{"formula": "pristine Cu(111)", "case": "surface Cu atom (bonded to 9 Cu, and to W of the adsorbate; 0.1 Å above the adsorbate-free surface's top heavy atom; one of 3 alike) beside the adsorbed product of the step WCl4* → WCl3* + Cl* (earlier: WCl5 dissociates at its bond to Cl), θ = 1.14 nm⁻²", "xc": "PBEsol ΔSCF on r2SCAN+rVV10 geometries", "remark": "its lab check passed, but had no case like this; the product may have lower forms", "core-level Cu 2p3/2 binding energy (from the Fermi level, calibrated to one measured line) [eV]": 932.59, "core-level Cu 2p3/2 binding-energy shift (relative to the substrate's own line) [eV]": -0.22}